* Ti₃C₂P (#194): r²SCAN magnetic moment 0.00 μB/atom